| Crystal | Symmetry | System | Theory | Phononic part of the thermal conductivity [W m⁻¹ K⁻¹] | Isotope-pure lattice thermal conductivity (LTC) [W m⁻¹ K⁻¹] | Lattice thermal conductivity κ_L for 100 nm grains [W m⁻¹ K⁻¹] | Lattice thermal diffusivity [mm²/s] | Isochoric volumetric heat capacity [MJ/(m³ K)] | Heat-capacity-weighted anharmonic phonon linewidth as a percentage of frequency |
|---|---|---|---|---|---|---|---|---|---|
| YGaO₃ | C2/c, #15 | 600 K | r2SCAN meta-GGA | 3.0 | 3.0 | 2.4 | 1.0 | 2.89 | 3.8 |